DFT results

With PBEsol on HSE06 geometries, we obtain for V_Ga-V_N in wurtzite gallium mononitride (P63mc) (charge +2, spin 1, about Cs symmetry, nucleus: Ga with 4 N at 1.89 to 1.98 Å, 3.29 Å from the atom with the most spin, mean of 2 alike) a ⁶⁹Ga quadrupolar coupling constant C_Q of -17.5 MHz and an atomic spin population (Voronoi partitioning) of 0.001 electrons.